Calculated properties

Q: What does DFT-r2SCAN give for Eu1 Nb4 O6 (space group P4/mmm, no. 123) (remark: the magnetic order is undecided)?
A: The largest atomic moment is 6.79 μB, the magnetisation is 0.57 T, the size of the spin polarisation at Fermi level is 9 % and the lead of parallel spins over the best other order is 1 meV per magnetic atom.